First-principles data

[TASK] C_O + H near the interface of amorphous SiO2 on amorphous InGaZnO4, z = 2.2 Å into amorphous InGaZnO4, with z = 0 at interface 2 (remark: one site in one model; one charge is only metastable; the glass itself may hold the carrier; includes a wider rearrangement of the stack; an unsure charge correction; the same calculation in HSE06 missed its lab check): (+3/+2) charge transition level above the VBM of amorphous InGaZnO4 = 2.54 eV